HfGeO4 (Pmmn, no. 59)
functional: PET-OMat-S (machine-learned potential)
remark: without LO-TO splitting
highest optical phonon frequency at Γ: 754 cm-1

V2RhNi (P4/mmm)
functional: PET-OMat-S (machine-learned potential)
remark: without LO-TO splitting
highest optical phonon frequency at Γ: 260 cm-1

BaAg2GeSSe3 (Cm)
functional: SevenNet-0 (machine-learned potential)
remark: without LO-TO splitting
highest optical phonon frequency at Γ: 325 cm-1

Bi2Ge2Se7 (C2/m)
functional: MACE-MPA-0 (machine-learned potential)
remark: without LO-TO splitting
highest optical phonon frequency at Γ: 226 cm-1